{"formula": "Ba3In2WO9", "sg": "P-3m1", "xc": "DFT (r2SCAN)", "bandgap pressure coefficient α_P [meV/GPa]": -13.6, "calculated hydrostatic deformation potential of the gap (dE_g/dlnV) [eV]": 1.93, "calculated logarithmic volume derivative of the minimum direct bandgap [eV]": 1.91, "bulk modulus of elasticity [GPa]": 142}
{"formula": "MnTiS₄", "sg": "No. 10", "xc": "r²SCAN+rVV10", "bandgap pressure coefficient α_P [meV/GPa]": -31.5, "calculated hydrostatic deformation potential of the gap (dE_g/dlnV) [eV]": 0.94, "calculated logarithmic volume derivative of the minimum direct bandgap [eV]": 1.31, "log-log slope of magnetic moment versus volume": 0.27, "bulk modulus of elasticity [GPa]": 29.9}
{"formula": "NaCdAlF₆", "sg": "No. 62", "xc": "DFT (r2SCAN)", "bandgap pressure coefficient α_P [meV/GPa]": 62.3, "calculated hydrostatic deformation potential of the gap (dE_g/dlnV) [eV]": -3.85, "calculated logarithmic volume derivative of the minimum direct bandgap [eV]": -3.56, "bulk modulus of elasticity [GPa]": 61.7}
{"formula": "NaMgBO3", "sg": "C2/c", "xc": "DFT (r2SCAN)", "bandgap pressure coefficient α_P [meV/GPa]": 88.7, "calculated hydrostatic deformation potential of the gap (dE_g/dlnV) [eV]": -8.36, "calculated logarithmic volume derivative of the minimum direct bandgap [eV]": -8.36, "bulk modulus of elasticity [GPa]": 94.2}
{"formula": "K3SiS3", "sg": "C2/m", "xc": "r²SCAN+rVV10", "bandgap pressure coefficient α_P [meV/GPa]": 136, "calculated hydrostatic deformation potential of the gap (dE_g/dlnV) [eV]": -3.52, "calculated logarithmic volume derivative of the minimum direct bandgap [eV]": -2.95, "bulk modulus of elasticity [GPa]": 26.0}
{"formula": "CsTe₄", "sg": "No. 14", "xc": "r²SCAN+rVV10", "bandgap pressure coefficient α_P [meV/GPa]": -108, "calculated hydrostatic deformation potential of the gap (dE_g/dlnV) [eV]": 1.90, "calculated logarithmic volume derivative of the minimum direct bandgap [eV]": 1.90, "bulk modulus of elasticity [GPa]": 17.6}
{"formula": "Sm2(CN2)3", "sg": "C2/m", "xc": "DFT (r2SCAN)", "remark": "4f levels left out", "bandgap pressure coefficient α_P [meV/GPa]": -0.3, "calculated hydrostatic deformation potential of the gap (dE_g/dlnV) [eV]": 0.02, "calculated logarithmic volume derivative of the minimum direct bandgap [eV]": -0.58, "bulk modulus of elasticity [GPa]": 92.0}
{"formula": "thorium oxyselenide (ThOSe)", "sg": "No. 129", "xc": "DFT (r2SCAN)", "bandgap pressure coefficient α_P [meV/GPa]": -28.1, "calculated hydrostatic deformation potential of the gap (dE_g/dlnV) [eV]": 3.44, "calculated logarithmic volume derivative of the minimum direct bandgap [eV]": 3.44, "bulk modulus of elasticity [GPa]": 122}